Q: What does r²SCAN+rVV10 give for rutile PtO2 (P4_2/mnm)?
A: The net magnetic moment is 0.00 μB per atom.

Task: estimate the r²SCAN result for Sr2Pt11Au6 (R-3m).
Answer: net magnetic moment 0.00 μB per atom

Task: estimate the r²SCAN result for ordered Rb0.5Li0.5FeO2 (P2_1).
Answer: net magnetic moment 0.00 μB per atom

Task: estimate the r²SCAN result for KNaThF6 (P3).
Answer: net magnetic moment 0.00 μB per atom

Task: estimate the r²SCAN result for CsCaBi (P6_3/mmc).
Answer: net magnetic moment 0.00 μB per atom

Q: What does PBE give for Nd2O2Te (P-3m1) (remark: 4f moments left out)?
A: The net magnetic moment is 0.00 μB per atom.

Task: estimate the r²SCAN result for CoSe (P-3m1).
Answer: net magnetic moment 0.00 μB per atom

Q: What does HSEsol give for KRh2P2 (I4/mmm)?
A: The net magnetic moment is 0.00 μB per atom.

Q: What does r²SCAN+U give for BaFeBO4 (P63)?
A: The net magnetic moment is 0.00 μB per atom.

Task: estimate the r²SCAN result for SrU2O6 (Immm) (remark: the magnetic order is undecided).
Answer: net magnetic moment 0.00 μB per atom

Q: What does r²SCAN give for TiVO2 (R-3m)?
A: The net magnetic moment is 0.25 μB per atom.

Q: What does r²SCAN give for CaCu2 (Imma)?
A: The net magnetic moment is 0.00 μB per atom.

Task: estimate the r²SCAN+rVV10 result for CaEuH2Se (P3m1).
Answer: net magnetic moment 1.40 μB per atom

Q: What does r²SCAN give for Ti2N (R-3m)?
A: The net magnetic moment is 0.00 μB per atom.

Q: What does r²SCAN give for Co5Ni2P (Cmcm)?
A: The net magnetic moment is 1.15 μB per atom.

Task: estimate the r²SCAN+rVV10 result for Sr3Ge2O4Se3 (R3m).
Answer: net magnetic moment 0.00 μB per atom

Task: estimate the r²SCAN result for LiTbMgHg4 (R3m) (remark: 4f moments left out).
Answer: net magnetic moment 0.00 μB per atom

Task: estimate the r²SCAN result for T2 phase W5SiB2.
Answer: net magnetic moment 0.00 μB per atom

Task: estimate the r²SCAN+rVV10 result for CuNb4C2S4 (P3m1).
Answer: net magnetic moment 0.00 μB per atom

Q: What does r²SCAN+D4 give for TiGeTe2Se (Pnma)?
A: The net magnetic moment is 0.00 μB per atom.

Task: estimate the r²SCAN result for Y2BeC2 (I4/mmm).
Answer: net magnetic moment 0.00 μB per atom

Q: What does r²SCAN give for KCrS2 (Fd-3m)?
A: The net magnetic moment is 0.75 μB per atom.

Q: What does PBE give for Mg4CdS5 (C2/m)?
A: The net magnetic moment is 0.00 μB per atom.

Q: What does PBE give for BaAs (P4_12_12)?
A: The net magnetic moment is 0.00 μB per atom.